DFT results

With r2SCAN+rVV10, we obtain for the band of the S-H stretch of SH bonded to Hf (one mode per cell) at the reacting site after the step O-HfBr3* + H2S → O-HfBr2(SH)* + HBr (earlier: HfBr4 binds at O-H and loses Br as HBr) on α-cristobalite SiO2(101) surface with 4.9 single silanol groups per nm² (in-plane cell area of 1.6 nm²) (remark: the product may have lower forms) a mean length of the stretching bonds of 1.343 Å and a Cartesian force constant between the bond's two atoms (along the bond) of 25.0 eV/Å². Calculations on the band of the antisymmetric Ge-H stretch of GeH3 bonded to Ge (2 modes per cell) at the reacting site after the step Ge2H6(g) → Ge2H5* + H* (at two bonded surface atoms (bare Si and bare Si)) on otherwise hydrogen-covered silicon (110) face (in-plane cell area of 1.3 nm²) with DFT (PBEsol) (remark: the product may have lower forms) yield a mean length of the stretching bonds of 1.535 Å. Calculations on the band of the C-C stretch of CH bonded to two C and Ru (mixed with the bend of CH bonded to two C and Ru; the higher in wavenumber of 2 such; 2 modes per cell) at the reacting site after the step N-H* + RuCp2 → N-Ru(C5H5)* + CpH on β-Si3N4(0001) with surface densities of 6.0 nm⁻² for NH2 and 6.0 nm⁻² for NH (in-plane cell area of 1.5 nm²) with HSE06-D3(BJ) (remark: the product may have lower forms) yield a mean length of the stretching bonds of 1.429 Å. With DFT (PBEsol), we obtain for the band of the O-H stretch of weakly hydrogen-bonded OH bonded to Ga and In (one mode per cell) at the reacting site after the step O-Si(SiCl3)Cl2* + H2O → O-Si(SiCl3)Cl(OH)* + HCl (earlier: Si2Cl6 binds at O-H and loses Cl as HCl; SiCl3 = trichlorosilyl) on amorphous InGaZnO4 with 6.9 OH/nm² (in-plane cell area of 1.2 nm²) (remark: one small patch, and a learned potential made the glass; another conformer than in r2SCAN+rVV10; the product may have lower forms) a mean length of the stretching bonds of 0.985 Å.